- NiPt3 (space group P4/mmm): r²SCAN formation enthalpy -0.10 eV atom⁻¹
- Mg35Se (space group P-6m2): r²SCAN formation enthalpy -0.02 eV atom⁻¹
- Cu2Ga2GeSiS8 (space group P1): HSE06 formation enthalpy -0.64 eV atom⁻¹
- CaHf8Zr12Nb6N27 (space group Fm-3m): PBEsol formation enthalpy -1.74 eV atom⁻¹
- Zr4Ta9C11 (space group P-3m1): r²SCAN formation enthalpy -0.82 eV atom⁻¹
- Ba3La2Sb3 (space group P63/mcm): r²SCAN formation enthalpy -1.14 eV atom⁻¹
- In2TiO2 (space group C2/m): r²SCAN formation enthalpy -1.87 eV atom⁻¹
- ordered SnTe0.5Se0.5 (space group P21/c): r²SCAN+rVV10 formation enthalpy -0.37 eV atom⁻¹
- Y2HfS5 (space group Pnma): r²SCAN+rVV10 formation enthalpy -2.21 eV atom⁻¹
- Mg2RuBr6 (space group P-31m): r²SCAN formation enthalpy -1.23 eV atom⁻¹
- Ba23YBiTh7S56 (space group Cm): r²SCAN+rVV10 formation enthalpy -1.98 eV atom⁻¹
- Pd5Hg2Ge (space group P4/mmm): PBEsol formation enthalpy -0.31 eV atom⁻¹